Calculated properties

* Au₄Ba₃Si₄ (C2/m): r2SCAN meta-GGA G-modulus 29.0 GPa, elastic modulus 75.9 GPa, lateral contraction ratio ν 0.31, density ρ 8.12 g/cm^3, bulk modulus under hydrostatic loading 63.9 GPa, universal anisotropy index A^U 0.36
* CN₂O₂Sc₆ (C2/m): r2SCAN meta-GGA G-modulus 117 GPa, elastic modulus 282 GPa, lateral contraction ratio ν 0.21, density ρ 4.08 g/cm^3, bulk modulus under hydrostatic loading 161 GPa, universal anisotropy index A^U 0.07
* Mo₃Si₃W₂ (Ibam): r2SCAN meta-GGA G-modulus 135 GPa, elastic modulus 347 GPa, lateral contraction ratio ν 0.29, density ρ 10.8 g/cm^3, bulk modulus under hydrostatic loading 269 GPa, universal anisotropy index A^U 0.08
* GeLa₂Si₂ (Cmcm): r2SCAN meta-GGA G-modulus 39.5 GPa, elastic modulus 100 GPa, lateral contraction ratio ν 0.27, density ρ 5.65 g/cm^3, bulk modulus under hydrostatic loading 72.5 GPa, universal anisotropy index A^U 0.50